First-principles data

- YNbSi (P4/nmm), (100) surface, 9.9 Å film: PBEsol calculated band gap 0.00 eV